Calculated properties

Ni₃In₂Se₂ shandite, -2.25% biaxial strain parallel to (112̄0) by r2SCAN+rVV10 → calculated E_g 0.0 eV
AlIn2Se2P2 [C2/m] by HSE03 → calculated E_g 0.0 eV
AgNO₃ [R3̄c] by mTASK → calculated E_g 3.0 eV
TaVGe [P4/nmm] by HSE12s → calculated E_g 0.0 eV
Zr₂PdAl₃ [R3̄m], ε = +3% along [11̄00], all other strain components zero by LDA → calculated E_g 0.0 eV
MgS [P42/mnm] by DSH → calculated E_g 5.5 eV
Pt₃Se₄Te₂ [P3m1], -0.8% strain applied along the [112̄0] axis by OFR2 → calculated E_g 0.0 eV
Ga₆AsSb₅ [P3m1] by LDA → calculated E_g 0.0 eV
cubic Na₃SbSe₄ [I4̄3m] by ωB97X → calculated E_g 6.7 eV
AgCu₅ [P6̄2m] by PBEsol → calculated E_g 0.0 eV
GaAl4N5 [R3m], at 2 GPa by HSE06 → calculated E_g 4.1 eV
Sr₂GeO₄ [P2₁/m] by HSE06 → calculated E_g 5.4 eV